Within r2SCAN+U+rVV10, Li₄Sn₃V₅O₁₆ (P1) (remark: the magnetic order is undecided) is found to have a largest atomic magnetic moment of 1.59 μ_B, a net magnetization of 0.35 T and an E(lowest non-FM order) − E(FM) of -1 meV per magnetic atom. Within r2SCAN+rVV10, SbPS₄ (antimony thiophosphate) (P-1) is found to have a ρ_calc of 3.03 g/cm3, a signed distance to the hull of all other phases (positive above) of -63 meV/atom and an E_coh per atom of 3.43 eV/atom. Within r2SCAN, Ba₂MgB₆O₁₂ (R-3) is found to have an enthalpy of formation of -2.9 eV/atom. Within r2SCAN, Sc5Ni2Bi (I4/mcm) is found to have a shear modulus of elasticity of 16 GPa and an elastic modulus of 44 GPa. Within r2SCAN, D022 TaNi₃ is found to have a shear modulus of elasticity of 105 GPa and an elastic modulus of 274 GPa. Within r2SCAN, B20 RuGe(210) surface (P2₁3) is found to have a specific surface energy of 1.9 J/m^2. Within r2SCAN+rVV10, a (102) slab of roquesite (copper indium sulfide) is found to have a specific surface energy of 0.7 J/m^2. Within HSE06, elpasolite Rb₂NaGaF₆ is found to have a calculated direct band gap of 8.67 eV. Within r2SCAN, Sc₂Mn₃Cu₉Sb₇ (P-6) is found to have an enthalpy of formation of -0.2 eV/atom. Within r2SCAN, Hf3ZrO8 (I-42m) is found to have an enthalpy of formation of -3.7 eV/atom. Within r2SCAN, NaBaAlH₆ (F-43m) is found to have a ρ_calc of 2.83 g/cm3, a signed distance to the hull of all other phases (positive above) of 4 meV/atom and an E_coh per atom of 2.71 eV/atom. Within r2SCAN, V₂CrCo₃Ga₂ (Pn-3m) is found to have a bulk modulus B of 193 GPa. Ag₂CuTaTe₄(110) surface (P-42m) was studied in r2SCAN+rVV10, where its specific surface energy equals 0.6 J/m^2. Cu₄NiSe₄ (I-42m) was studied in r2SCAN, where its magnetic moment equals 0.0 μB per atom. γ-orthorhombic boron was studied in a photovoltaic cell's simulation (drift-diffusion, with HSE06's gap and AMSET on r2SCAN's bands), where its laser power converter efficiency at a wavelength of 638 nm equals 0.00 %. Within r2SCAN, FePt₂ (I4/mmm) is found to have a largest atomic magnetic moment of 3.34 μ_B, a net magnetization of 1.05 T, a modulus of the electron spin polarization P(E_F) of 41 % and an E(lowest non-FM order) − E(FM) of 14 meV per magnetic atom.